| formula | symmetry | theory | position of the strongest Raman peak [cm-1] | area percentage of the strongest Raman peak | scattering efficiency of the strongest Raman-active phonon [×10⁻⁹ per cm per sr] | total Raman scattering efficiency S [×10⁻⁹ per cm per sr] | average high-frequency dielectric constant ε_∞ |
|---|---|---|---|---|---|---|---|
| calcium zirconium oxide (CaZrO3) | #161 | r2SCAN meta-GGA | 504 | 16 | 69 | 430 | 4.14 |
| Li2VO2(PO4) | #33 | r2SCAN meta-GGA | 977 | 19 | 150 | 800 | 3.26 |
| Ag2WSe4 | #121 | r²SCAN+rVV10 and r²SCAN | 264 | 42 | 5900 | 14000 | 6.93 |
| CaYAl3O7 | #4 | r2SCAN meta-GGA | 615 | 16 | 15 | 99 | 3.07 |
| Y2TeO6 | #19 | r2SCAN meta-GGA | 736 | 41 | 220 | 540 | 3.73 |
| InAl2Sb3 | #9 | r²SCAN+rVV10 and r²SCAN | 132 | 21 | 1500 | 7200 | 11.30 |
| CdZnTeSe | R3m | r²SCAN+rVV10 and r²SCAN | 153 | 34 | 71 | 210 | 7.12 |
| LaMoN3 | #161 | r2SCAN meta-GGA | 389 | 28 | 17000 | 59000 | 11.79 |
| Sr6HfO8 | #225 | r2SCAN meta-GGA | 329 | 67 | 16 | 24 | 3.36 |
| Sr2Zr7O16 | #148 | r2SCAN meta-GGA | 309 | 10 | 58 | 550 | 4.47 |
| Na6Pb3P4S16 | #160 | r2SCAN meta-GGA | 104 | 15 | 810 | 5400 | 5.10 |
| ordered Cd0.25Zn0.75S | #215 | r2SCAN meta-GGA | 71 | 42 | 78 | 190 | 5.46 |
| CaGeTe2 | #6 | r²SCAN+rVV10 and r²SCAN | 84 | 59 | 210000 | 350000 | 12.64 |
| Cu2GaAlTe4 | #82 | r²SCAN+rVV10 and r²SCAN | 135 | 56 | 11000 | 21000 | 9.99 |
| TeF4 | P212121 | r²SCAN+rVV10 and r²SCAN | 634 | 35 | 220 | 640 | 2.70 |
| Sr4Al6O12Te | #217 | r2SCAN meta-GGA | 73 | 55 | 160 | 290 | 2.92 |